First-principles data

Sc2TiN2 (scandium titanium nitride) (P-3m1, No. 164) / r2SCAN+D4 / B_0 147 GPa